Crystal & Symmetry & Case & Functional & Remark & Result & expt. \\
\hline
Cs2HgSnS4 & C2, monoclinic & - & AK13 & - & one-third of the trace of the high-frequency dielectric tensor 3.878; long-wavelength index of refraction (isotropic average) 1.969 & - \\
SrPdAu4 & P-6m2 & - & PBEsol & - & intrinsic resistivity at 300 K 11 μΩ-cm & - \\
HfTaGa & P4/nmm, tetragonal & - & HSE06 & doubtful: it includes the strain energy of another functional's geometry & heat of formation -0.4 eV per atom & - \\
HfTiSe2Te2 & P3m1, trigonal & (0001)-plane biaxial strain: +2% & PBEsol+DMFT & - & calculated electronic band gap 0.0 eV & - \\
HfZrS3Te & P3m1 & -0.75% biaxial strain in the (0001) plane & optB88-vdW & - & calculated electronic band gap 0.0 eV & - \\
Ca4TaNbAs6 & C2, monoclinic & - & optB88-vdW & - & DOS within ~0.4 eV of EF 0.204 states/eV per atom & - \\
SnPbGe2Te6 & P312, trigonal & (0001)-plane biaxial strain: +1% & r²SCAN+rVV10 & - & DOS within ~0.2 eV of EF 0.275 states/eV per atom; energy difference ΔE with respect to the unstrained lattice 1.454 meV atom⁻¹; average in-plane normal stress (+ tensile, − compressive) 0.714 GPa & - \\
Ta2RuAl3 & R-3m, rhombohedral & - & rev-vdW-DF2 & - & heat of formation -0.4 eV per atom & - \\
ruthenium monosilicide (RuSi) & P4/nmm, tetragonal & - & OFR2 & - & mean atomic volume 13 Å³ per atom & - \\
zinc-blende BeS & F-43m & +1.5% biaxial strain in the (001) plane & DD-r²SCANH & - & calculated lowest direct bandgap 7.437 eV & - \\
AuCu6Ge & P-6m2, hexagonal & - & PBEsol & - & intrinsic resistivity at 300 K 10 μΩ-cm & - \\
ZrWSe3Te & P3m1, trigonal & external pressure of 4 GPa & HSE06 & - & DOS within ~0.2 eV of EF 0.314 states/eV per atom & - \\
Ca4S3Se & Pm-3m & - & r²SCAN & - & density 2.917 g/cm³; average distance from each atom to its closest neighbor 2.879 Å; cell length a 5.759 Å; Ca-site bond length averaged over the 6 nearest neighbours 2.879 Å & - \\
Ca2Pt2Cd & Immm, orthorhombic & - & HSE06 & - & frequency of the lowest Γ-point optical mode (negative values denote imaginary frequencies) 74.77 cm^-1 & - \\
W2TiSi2C5 & P3m1, trigonal & - & PET-MAD-S 1.6 (machine-learned potential) & - & mean atomic volume 12 Å³ per atom & - \\
lithium gallate (LiGaO2) & I41/amd, tetragonal & - & evGW0@r²SCAN & - & calculated electronic band gap 6.1 eV & LiGaO2 (Pna21): band gap = 5.2 eV \\
V6WSi & Pm-3 & - & LDA (VWN) & - & DOS within ~0.2 eV of EF 0.843 states/eV per atom & - \\
Sr2SbAsH2 & Pm, monoclinic & - & r²SCAN+D3(BJ)-ATM+SOC & - & mean atomic volume 24 Å³ per atom & - \\
HfPt2S5Se & P3m1, trigonal & - & r²SCAN+D3(BJ) & - & heat of formation -1.0 eV per atom & - \\
La3CoAl3Si2 & P-62m, hexagonal & - & HSE03 & - & calculated electronic band gap 0.0 eV & - \\
In4GaP4As & I-4m2, tetragonal & external pressure of 0.5 GPa & HSE06 & - & calculated electronic band gap 1.3 eV & - \\
FeCu2Al4 & I4/mmm, tetragonal & - & HSE06 & without LO-TO splitting & highest-frequency Γ mode without LO–TO splitting 384 cm^-1 & - \\
HfZrSn2O8 & C2, monoclinic & - & r²SCAN & - & mean atomic volume 11 Å³ per atom & - \\
ordered Ta0.5Nb0.5Mo4 & Cmmm, orthorhombic & (001)-plane biaxial strain: +1% & r²SCAN & doubtful & DOS within ~0.2 eV of EF 0.457 states/eV per atom & - \\